Calculated properties

| compound | symmetry | system | theory | substitution energy [eV] |
|---|---|---|---|---|
| triclinic NbSeO5 | P1, #1 | tantalum-on-niobium substitution (6-fold site), on 1 of 4 sublattice sites | PET-OMAD-S (machine-learned potential) | -0.7 |